First-principles data

1. Sn4S6TeSe [R3m]: PBEsol+D3(BJ) (remark: doubtful: it includes the strain energy of another functional's geometry) energy of mixing from Sn2S3Se and Sn2S3Te in the R-3m structure 3.698 meV/atom